| Compound | Case | Functional | Remark | Number of s electrons gained within the atom's sphere on introducing the defect |
|---|---|---|---|---|
| amorphous InGaZnO4 | Zn atom (with a share of the trapped electrons; neighbours O at 2.02, 2.05, 2.11 and 2.43 Å; nearest metal In at 2.69 Å; 2.67 Å from the defect) at interstitial H (charge -1; as a hydroxyl; nearest metals Ga at 2.3 Å, Ga at 2.4 Å, Ga at 2.7 Å, Zn at 2.7 Å and Zn at 2.7 Å) | r2SCAN | a learned potential made the glass; the structure isn't a minimum in HSE06; it may ionize in a larger cell; metals trap two of the electrons, and in HSE06 such forms are almost never as stable as charge +1; includes a lasting rearrangement of the glass | 0.07 |